Compound	Space group	Case	Method	Remark	Apparent carrier concentration from the magnitude of the mean Hall coefficient at 295 K [×10²² cm⁻³]	Hall mobility μH at 295 K per nanometer of mean free path [cm²/Vs]
Pd5HgAs	P4/mmm	r2SCAN-optimized geometry	r2SCAN + Boltzmann transport with a constant mean free path	this method missed its lab check	3.61	1.26
Sc3Ni4Si4	Immm	r2SCAN structure, axes a < b < c	PBEsol + Boltzmann transport with a constant mean free path	the same calculation in r2SCAN missed its lab check	3.20	0.952
Rh3In2S2	R-3m	r2SCAN-optimized geometry	PBEsol + Boltzmann transport with a constant mean free path	the same calculation in r2SCAN missed its lab check	1.26	2.48
Zr5GaSn3	P63/mcm	r2SCAN structure	HSE06 + Boltzmann transport with a constant mean free path	the same calculation in r2SCAN missed its lab check; the mean Hall coefficient's sign depends on the scattering that is assumed; may not be converged; so anisotropic that a polycrystal's value can lie far from the mean	3.05	0.910
Cu3Au-type Zr3In	-	r2SCAN-optimized geometry	r2SCAN + Boltzmann transport with a constant mean free path	this method missed its lab check	1.70	2.46
CaRu2Ge2	I4/mmm	r2SCAN-optimized geometry	r2SCAN+SOC + Boltzmann transport with a constant mean free path	the same calculation in r2SCAN missed its lab check; so anisotropic that a polycrystal's value can lie far from the mean	0.787	3.33
Cd3In	Pm-3m	r2SCAN-optimized geometry	r2SCAN + Boltzmann transport with a constant mean free path	this method missed its lab check; the lattice has imaginary phonons at 295 K in one or more functionals; the bands' parts of the mean Hall coefficient nearly cancel, so unequal scattering could change even its sign	29.7	0.245
Hf2Ge	I4/mcm	r2SCAN-optimized geometry	HSE06 + Boltzmann transport with a constant mean free path	the same calculation in r2SCAN missed its lab check; so anisotropic that a polycrystal's value can lie far from the mean	1.18	2.66
SrHg2	Imma	r2SCAN-relaxed structure, a < b < c	PBEsol + Boltzmann transport with a constant mean free path	the same calculation in r2SCAN missed its lab check	6.54	0.556
NbNiP2	Pnma	r²SCAN geometry, b < a < c setting	r2SCAN + Boltzmann transport with a constant mean free path	this method missed its lab check; the bands' parts of the mean Hall coefficient nearly cancel, so unequal scattering could change even its sign	1.74	1.40
zirconium dodecaboride	Fm-3m	r2SCAN-optimized geometry	r2SCAN + Boltzmann transport with a constant mean free path	this method missed its lab check	2.72	1.75
La2Au	Pnma	r²SCAN geometry, b < a < c setting	PBEsol + Boltzmann transport with a constant mean free path	the same calculation in r2SCAN missed its lab check; so anisotropic that a polycrystal's value can lie far from the mean	3.00	0.995